First-principles data

| formula | space group | functional | result |
|---|---|---|---|
| RhScLaSi2 | I-4m2 | DFT-PBEsol | C33 189.9 GPa; C44 62.78 GPa; Poisson's ratio (Voigt–Reuss–Hill average) 0.339 |
| Mn3Nb2Ta | P4/mmm | DFT-PBEsol | C33 476.7 GPa; C44 73.65 GPa; Poisson's ratio (Voigt–Reuss–Hill average) 0.315; longitudinal wave speed cL in a polycrystal 6.020 km/s; speed of sound (shear waves, polycrystal) 3.127 km/s; Debye temperature ΘD from the average sound velocity 433.6 K |
| ordered Mg0.2Cd0.8O | I4/m | DFT-PBEsol | C33 220.4 GPa; C44 57.20 GPa; Poisson's ratio (Voigt–Reuss–Hill average) 0.332; longitudinal wave speed cL in a polycrystal 5.410 km/s; speed of sound (shear waves, polycrystal) 2.713 km/s; Debye temperature ΘD from the average sound velocity 392.8 K |
| PdNiCuIn2 | P3m1 | DFT-PBEsol | C33 219.4 GPa; C44 23.46 GPa; Poisson's ratio (Voigt–Reuss–Hill average) 0.377; longitudinal wave speed cL in a polycrystal 4.236 km/s; speed of sound (shear waves, polycrystal) 1.885 km/s; Debye temperature ΘD from the average sound velocity 248.3 K |